We ran ωB97M-V//ωB97X-D3(BJ) on the gas-phase dissociation SiMe2(NHSiMe3)⁺ → SiMe(NHSiMe3) + CH3⁺ (remark: not checked against measurements) and found that its dissociation energy D_0 is 6.48 eV. When the gas-phase dissociation GeF4(OMe2)⁺ (in loosely held pieces) → GeF4 + Me2O⁺ is calculated with ωB97M-V//ωB97X-D3(BJ) (remark: not checked against measurements), the dissociation energy D_0 is 0.18 eV. We ran ωB97M-V//ωB97X-D3(BJ) on the gas-phase dissociation Rh(OMe)3⁺ → Rh(OMe)2 + OCH3⁺ (rearranged) (remark: not checked against measurements) and found that its dissociation energy D_0 is 1.01 eV. When the gas-phase dissociation BCl2(SMe)⁻ → BCl2⁻ + SMe is calculated with ωB97M-V//ωB97X-D3(BJ) (remark: not checked against measurements), the dissociation energy D_0 is 3.14 eV.